Computed values

K6NiC8 [I4/mmm] | r2SCAN+rVV10 | cell volume per atom: 26.0 Å3/atom
Lu$_{2}$Sc$_{3}$O$_{7}$ [C2/m] | DFT-r2SCAN | K$_{0}$: 191 GPa